Computed values

- a-InGaZnO4 obtained at a quenching rate of 270 K ps⁻¹, O atom (neighbours Ga at 1.88 Å (which has 4 O), Zn at 2.02 Å (4 O), Zn at 2.07 Å (4 O), In at 2.35 Å (5 O); 2.53 Å from the defect) at interstitial H (charge -1; as H on metal; nearest metals Zn at 1.6 Å, In at 1.8 Å, Ga at 2.5 Å, Zn at 3.0 Å and In at 3.2 Å): LAK ΔSCF on r2SCAN geometries (remark: not checked against measurements; a learned potential made the glass; usually not the lowest form at this charge; without the cell's charged background, about 0.2 eV higher per unit of positive charge) O 1s XPS binding energy shift vs. the mean over O atoms in the defect-free film 0.23 eV